{"formula": "Si at the Σ5 (210)[001] symmetric tilt grain boundary in fcc Rh", "case": "substituting for Rh 1.1 Å from the boundary plane, one solute atom per 0.81 nm²", "xc": "DFT-r2SCAN", "remark": "this method missed its lab check", "E_seg vs. substitutional solute in bulk Rh (E_seg < 0: segregation favored) [eV]": -0.92}